Computed values

α-cristobalite SiO2(101) with 4.9 single silanols per nm², reaction O-H* + WF6 → O-WF5* + HF (first ligand exchange), 1.63 nm² cell by ωB97M-V//r2SCAN+rVV10 (remark: r2SCAN+rVV10 missed its lab check on barriers) → transition-state energy relative to the adsorbed state 0.81 eV, transition-state energy relative to the separated reactants 0.46 eV, Eb,rev referenced to the adsorbed products 0.75 eV, effective energy barrier including the desorption step (largest climb from any state to any later state) 0.81 eV
clean Si(001)-(2×1) apart from the reaction site, reaction CH3* + H* → CH4(g) (recombinative desorption) at facing atoms of two dimer rows (Si-CH3 and Si-H), in-plane supercell area 2.36 nm² by r2SCAN+rVV10 (remark: this method missed its lab check on barriers; a bare dimer is flat rather than buckled in some state; a state with two lone dangling bonds may have a lower, spin-polarized form) → Ea 2.85 eV, Eb,rev referenced to the adsorbed products 1.19 eV